First-principles data

DFT (r2SCAN) gives ZrNiPtIn (F-43m) a Zr 4d partial density of states at the Fermi level per eV per Zr atom of 0.83, a Ni 3d partial density of states at the Fermi level per eV per Ni atom of 0.90, a Pt 5d partial density of states at the Fermi level per eV per Pt atom of 0.34, an In 5s partial density of states at the Fermi level per eV per In atom of 0.033 and an In 5p partial density of states at the Fermi level per eV per In atom of 0.37.
DFT (r2SCAN) predicts that monoclinic Ca-Ag-Au compound Ca8Ag2Au (C2/m) has a reflectance at 450 nm of 67 %, a reflectance at 550 nm of 73 %, a reflectance at 633 nm of 75 % and a reflectance at 650 nm of 75 %.
r2SCAN+U gives triclinic V2O2F3 (P-1) a ⟨V_Bader⟩(V) of 7.3 Å³, a ⟨V_Bader⟩(O) of 11.9 Å³ and a ⟨V_Bader⟩(F) of 12.4 Å³.
DFT (r2SCAN) predicts that RbPbBiO3 (P21/m) has a ΔE_hull of 34 meV/atom, an atomisation energy per atom of 3.75 eV/atom, a crystallographic density Dx of 7.39 g cm⁻³ and an E_form (SOC) of -1.254 eV/atom.